DFT results

Compound & Symmetry & System & Method & Result \\
\hline
AlTaO$_4$ & C2/m & (001) biaxial strain, ε = -1.2% & PBEsol & effective mass of electrons 1.14 m0 \\
ordered In$_{0.25}$Ga$_{0.75}$P$_{0.75}$Sb$_{0.25}$ & Pmm2 & +2.4% strain applied along the [100] axis & PBE & volume 24.5 Å^3/atom \\
In$_4$GaAlP$_6$ & Pm & -1.5% strain applied along the [100] axis & PBE & a-axis length 7.007 Å; b lattice parameter 4.123 Å; cell parameter along the c axis 10.08 Å; density ρ 4.230 g/cm3; mean nearest-neighbor separation 2.462 Å; distance from phosphorus to the closest atom in its first coordination shell 2.396 Å \\
fluorite-type CoSi$_2$ & - & (001) biaxial strain, ε = +1.5% & GFN1-xTB (tight binding) & frequency of the lowest Γ-point optical mode (negative values denote imaginary frequencies) 282.9 1/cm \\